5-layer stack of InSe in AbbA BccB CaaC BccB AbbA stacking, atomic planes listed from the bottom, A/B/C for anions and a/b/c for cations by rev-vdW-DF2 with spin-orbit coupling (remark: not checked against measurements) -> Γ-valley conduction band edge Ec relative to the vacuum level on the upper side -5.058 eV, share of the CBM partial charge density in layer 1 from the bottom 17 %, share of the CBM partial charge density in layer 2 from the bottom 21 %, share of the CBM partial charge density in layer 3 from the bottom 24 %, share of the CBM partial charge density in layer 4 from the bottom 21 %, share of the CBM partial charge density in layer 5 from the bottom 17 %
a 5-layer stack of H-MoTe2 in AbA BcB CaC BcB CaC stacking, sites lettered from the bottom, anions in capitals by r2SCAN+rVV10 (remark: not checked against measurements) -> energy of the conduction band bottom at 0.60 of the Γ-to-K line with the top-side vacuum level set to zero -4.021 eV, share of the CBM partial charge density in layer 1 from the bottom 19 %, share of the CBM partial charge density in layer 2 from the bottom 31 %, share of the CBM partial charge density in layer 3 from the bottom 24 %, share of the CBM partial charge density in layer 4 from the bottom 20 %, share of the CBM partial charge density in layer 5 from the bottom 6 %